First-principles data

With VASP (mBJ), we obtain for 40 µm of 2H-GaN, doped to 2e15 cm⁻³ a V_BR of 6160 V and a field at which the electron impact ionization coefficient reaches 10⁴ cm⁻¹ of 4.12 MV/cm. Calculations on Ga2AsP (0.7 µm, 5e15 cm⁻³ doping) with diode avalanche simulation with ionisation coefficients from HSE06-matched PBE bands and PBE phonons yield a V_BR of 32.0 V. With VASP (PBE), we obtain for 25 µm of 2H-AlGa3N4, doped to 2e15 cm⁻³ a V_BR of 4510 V, a peak E-field at breakdown of 2.31 MV/cm, a tunneling current density at breakdown (log10) of -4.61 A/cm² and a field at which the electron impact ionization coefficient reaches 10⁴ cm⁻¹ of 3.73 MV/cm.